DFT results

## Bi3Sb3SeS2Te6, isolated sheet
DFT (PBE) results
remark: doubtful: it includes the strain energy of another functional's geometry
energy of mixing from BiSbSeTe2 and BiSbSTe2 as such sheets: -0.117 meV/atom

## Bi2Sb2SeSTe4, isolated sheet
DFT (r2SCAN) results
remark: doubtful: it includes the strain energy of another functional's geometry
energy of mixing from BiSbSeTe2 and BiSbSTe2 as such sheets: -0.211 meV/atom